{"compound": "cubic CaMgAu₄", "space_group": "F4̄3m", "method": "r2SCAN-L", "computed E_g [eV]": 0.00}
{"compound": "rhombohedral ordered Cd₀.₆₂₅Hg₀.₃₇₅Se₀.₇₅Te₀.₂₅", "space_group": "R3m", "system": "ε_[11̄00] = +1.5%, uniaxial", "method": "DFT-PBEsol", "average volume per atom [Å3/atom]": 29.9}